According to LC-ωPBE-D3(BJ)/SMD//B3LYP-D4, the aqueous-phase Si-Si bond-breaking reaction of HF2⁻ with Si(OSiH3)2(SiH3)-SiH3 (a model compound for silicon underneath its native oxide layer) (3 further explicit waters, etchant at 1 mol/L, associative path) (remark: this method missed its lab check; the change with temperature is unreliable; B3LYP-D4 and ωB97M-V disagree, so the saddle may be misplaced) has a log10 k (Eyring, per bond, k in s⁻¹, 80 °C, 1 M etchant) of -0.5.